BaMg2AgZn in I4mm
functional: r2SCAN
magnitude of e²qQ/h at the Zn site: 6.55 MHz
highest ν_NQR(Zn): 1.97 MHz

ClCsK2Te in Cmcm, orthorhombic
functional: r2SCAN+rVV10
magnitude of e²qQ/h at the K site: 2.27 MHz
highest ν_NQR(K): 1.14 MHz
EFG tensor eigenvalue V_zz for Te: 6.51 ×10²¹ V/m²
η of the EFG at Te: 0.87
EFG tensor eigenvalue V_zz for Cl: -1.14 ×10²¹ V/m²
η of the EFG at Cl: 0.32

AcAs2KLi2 in P-3m1, trigonal
functional: r2SCAN+rVV10
magnitude of e²qQ/h at the Li site: 0.297 MHz
highest ν_NQR(Li): 0.148 MHz
EFG tensor eigenvalue V_zz for Ac: -0.17 ×10²¹ V/m²
η of the EFG at Ac: 0.00
EFG tensor eigenvalue V_zz for As: 2.63 ×10²¹ V/m²
η of the EFG at As: 0.00

RbBi(SCN)4 in P21212
functional: r2SCAN
magnitude of e²qQ/h at the Bi site: 261 MHz
highest ν_NQR(Bi): 42.7 MHz